Calculated properties

At the r²SCAN+U level, Cr2ZrO8 (space group P-3m1) shows a net spin moment of 0.00 μB/atom.
According to r2SCAN meta-GGA, the calcium hafnium oxide CaHf₂O₂ (space group R3̄m, #166) has an atomic volume of 14.5 Å³/atom.
According to r2SCAN meta-GGA, the calcium manganese cobalt boride CaMnCo₃B₄ (space group P1̄, #2) has a volumetric mass density of 5.65 g/cm^3, an energy relative to competing phases of 17 meV atom⁻¹, a cohesive energy Ec of 5.24 eV/atom and a N(EF) of 0.25 per eV per atom.
According to r2SCAN meta-GGA, Ce5Pa (space group I41/amd) has an atomic volume of 25.3 Å³/atom.
At the r²SCAN+rVV10 level, intermetallic CsAu₂Hg₂ (space group I4/mmm, #139) shows a theoretical VBM–CBM gap of 0.00 eV.
At the r2SCAN meta-GGA level, intermetallic U₂ReOs₂ (space group Cmcm, #63) (no spin) shows a volumetric mass density of 20.14 g/cm^3, a cohesive energy Ec of 7.02 eV/atom and a N(EF) of 0.954 per eV per atom.
According to r2SCAN meta-GGA, the titanium tantalum carbide Ti₃TaC₄ (space group C2/m, #12) has a volumetric mass density of 7.44 g/cm^3, an energy relative to competing phases of 2 meV atom⁻¹, a cohesive energy Ec of 7.52 eV/atom and a N(EF) of 0.22 per eV per atom.
At the r2SCAN meta-GGA level, Sc₄CF₆ (space group P4̄3m, #215) shows a volumetric mass density of 3.57 g/cm^3, an energy relative to competing phases of 278 meV atom⁻¹, a cohesive energy Ec of 5.65 eV/atom and a N(EF) of 0.05 per eV per atom.
At the r2SCAN meta-GGA level, intermetallic Nb₅W₂Re₂Sn (space group R3̄m, #166) shows a shear modulus of elasticity of 99 GPa and an E-modulus of 260 GPa.
According to r²SCAN+U, CsMo₂O₁₃P₃ (space group P2₁, #4) (remark: the magnetic order is undecided) has a net spin moment of 0.05 μB/atom.
At the DFT (PBE) level, the lanthanum platinum phosphide LaPtP (space group I4₁md, #109) shows a volumetric mass density of 9.45 g/cm^3, an energy relative to competing phases of -105 meV atom⁻¹, a cohesive energy Ec of 5.82 eV/atom and a N(EF) of 0.47 per eV per atom.
According to HSE06 hybrid DFT, Be2NI (space group P-421m) has a theoretical VBM–CBM gap of 2.02 eV.
At the r²SCAN+U level, BaFe₃P₃O₁₂ (space group Imma, #74) shows a theoretical minimum direct energy gap of 0.89 eV.
At the r2SCAN meta-GGA level, the lutetium osmium oxide Lu₂OsO₅ (space group C2/m, #12) shows an atomic volume of 12.6 Å³/atom.
At the r2SCAN meta-GGA level, the magnesium tin sulfide Mg₂SnS₄ (space group Pmn2₁, #31) shows a volumetric mass density of 2.76 g/cm^3 and a cohesive energy Ec of 3.75 eV/atom. Experiment gives Mg2SnS4 (orthorhombic, Pnma) a density of 3.237 g/cm³ (single crystal, calculated from X-ray cell).
At the r²SCAN+U level, CsHgFeF6 (space group F-43m) shows a volumetric mass density of 5.34 g/cm^3 and an energy relative to competing phases of 64 meV atom⁻¹.
At the r²SCAN+U level, FeO (space group P321) shows a magnetisation μ0M of 0.00 T and an energy change from FM to the most stable non-FM ordering of -53 meV per magnetic atom.
According to HSEsol, the francium thallium lutetium selenide FrTlLu₂Se₄ (space group P2/m, #10) has a formation energy from the elements of -1.66 eV/atom.
According to HSE06 hybrid DFT, the silver strontium iodide AgSrI (space group Pnma, #62) has a theoretical VBM–CBM gap of 0.21 eV.
At the r²SCAN+rVV10 level, the gallium iridium selenide Ga₃IrSe₃ (space group Cm, #8) shows a net spin moment of 0.00 μB/atom.
At the r2SCAN meta-GGA level, LuAP (LuAlO₃) (space group Imma, #74) (no spin) shows an atomic volume of 9.9 Å³/atom.
At the r2SCAN meta-GGA level, intermetallic LuThPt₂ (space group Amm2, #38) shows a formation energy from the elements of -1.36 eV/atom.
At the DFT (PBE) level, Sr(OH)2 (space group Pnma) shows a theoretical minimum direct energy gap of 4.21 eV.
At the r2SCAN meta-GGA level, the scandium magnesium boride ScMgB (space group Cmcm, #63) shows a formation energy from the elements of -0.40 eV/atom.